DFT results

Crystal; Space group; Case; Functional; Near-Fermi-level density of states (DOS, window half-width ≈ 0.4 eV) [states/eV per atom]
Mg₄YPt₅; P4/mmm, tetragonal; neutral Pt vacancy (V_{Pt}) (site 1 of 3), 40-atom cell; rVV10; 0.334
Zr₂TiIr₂In₃; Amm2, orthorhombic; Nb incorporated on the Zr sublattice (Nb_{Zr}), 1 in 6; r²SCAN+D3(BJ); 0.444
TiHfCN; P4mm, tetragonal; -; r²SCAN; 0.277
Ti3TaGe2Si6; C222; -; BEEF-vdW; 0.296